First-principles data

| Compound | Theory | Remark | Result |
|---|---|---|---|
| amorphous Ga14Ge29Se57 | r2SCAN+rVV10 | a learned potential made the glass | mass density 4.671 g/cm3; Young's modulus (Y) 26.9 GPa; average atomic coordination 2.99; average bond distance 2.472 angstrom; ΔE_f -0.310 eV atom⁻¹ |
| amorphous Sn0.4Ga0.26Zn0.21Al0.13O1.595 | r2SCAN+rVV10 | a learned potential made the glass | mass density 5.692 g/cm3; Young's modulus (Y) 123 GPa; mean number of nearest neighbours around a cation 5.08; average bond distance 1.981 angstrom; ΔE_f -1.96 eV atom⁻¹ |
| amorphous Ge7S16Te77 | r2SCAN+rVV10 | a learned potential made the glass | mass density 5.231 g/cm3; Young's modulus (Y) 18.6 GPa; average atomic coordination 2.30; average bond distance 2.682 angstrom; ΔE_f 0.0526 eV atom⁻¹ |
| amorphous Nb45Hf44Ta11 oxide | r2SCAN+rVV10 | a learned potential made the glass | mass density 6.882 g/cm3; Young's modulus (Y) 104 GPa; mean number of nearest neighbours around a cation 6.10; average bond distance 2.046 angstrom; ΔE_f -3.23 eV atom⁻¹ |
| amorphous Al0.63Zr0.25Si0.12O1.685 | r2SCAN+rVV10 | a learned potential made the glass | mass density 3.708 g/cm3; Young's modulus (Y) 133 GPa; mean number of nearest neighbours around a cation 4.94; average bond distance 1.897 angstrom; ΔE_f -3.29 eV atom⁻¹ |
| amorphous Si0.44Ca0.4Al0.16O1.52 | r2SCAN+rVV10 | a learned potential made the glass | mass density 2.762 g/cm3; Young's modulus (Y) 68.9 GPa; mean number of nearest neighbours around a cation 4.87; average bond distance 2.038 angstrom; ΔE_f -3.21 eV atom⁻¹ |
| amorphous Hf0.66Si0.18Sr0.16OxNy (N/(N+O) = 0.32) | r2SCAN+rVV10 | a learned potential made the glass | mass density 7.761 g/cm3; Young's modulus (Y) 130 GPa; mean number of nearest neighbours around a cation 5.73; average bond distance 2.171 angstrom; ΔE_f -2.88 eV atom⁻¹ |
| amorphous B20Co65Si15 | r2SCAN | a learned potential made the glass | mass density 7.594 g/cm3; average atomic coordination 11.8; average bond distance 2.392 angstrom; ΔE_f -0.0915 eV atom⁻¹ |
| amorphous Ga0.45In0.45Zn0.1O1.45 | r2SCAN+rVV10 | a learned potential made the glass | mass density 6.202 g/cm3; Young's modulus (Y) 117 GPa; mean number of nearest neighbours around a cation 5.11; average bond distance 2.042 angstrom; ΔE_f -1.88 eV atom⁻¹ |
| amorphous As29Sb22Se30Te19 | r2SCAN+rVV10 | a learned potential made the glass | mass density 5.209 g/cm3; Young's modulus (Y) 19.4 GPa; average atomic coordination 2.59; average bond distance 2.634 angstrom; ΔE_f -0.0185 eV atom⁻¹ |
| amorphous Ge37In20S30Te13 | r2SCAN+rVV10 | a learned potential made the glass | mass density 4.895 g/cm3; Young's modulus (Y) 39.0 GPa; average atomic coordination 3.35; average bond distance 2.594 angstrom; ΔE_f -0.190 eV atom⁻¹ |
| amorphous Hf0.5Y0.25Al0.17Si0.08OxNy (N/(N+O) = 0.44) | r2SCAN+rVV10 | a learned potential made the glass | mass density 7.245 g/cm3; Young's modulus (Y) 144 GPa; mean number of nearest neighbours around a cation 5.47; average bond distance 2.125 angstrom; ΔE_f -2.70 eV atom⁻¹ |
| amorphous As24Ge11.5Sb10Te54.5 | a learned potential | - | mass density 5.431 g/cm3; number density of atoms 30.27 atoms/nm³; average coordination number Z 2.761 |
| amorphous La0.73Hf0.27O1.635 | r2SCAN+rVV10 | a learned potential made the glass | mass density 6.958 g/cm3; Young's modulus (Y) 91.3 GPa; mean number of nearest neighbours around a cation 6.44; average bond distance 2.377 angstrom; ΔE_f -3.72 eV atom⁻¹ |
| amorphous Al62Hf38 oxide | r2SCAN+rVV10 | a learned potential made the glass | mass density 6.064 g/cm3; Young's modulus (Y) 160 GPa; mean number of nearest neighbours around a cation 5.29; average bond distance 1.945 angstrom; ΔE_f -3.43 eV atom⁻¹ |
| amorphous As33Ge27Te40 | r2SCAN+rVV10 | a learned potential made the glass | mass density 5.246 g/cm3; Young's modulus (Y) 23.9 GPa; average atomic coordination 2.88; average bond distance 2.587 angstrom; ΔE_f 0.0803 eV atom⁻¹ |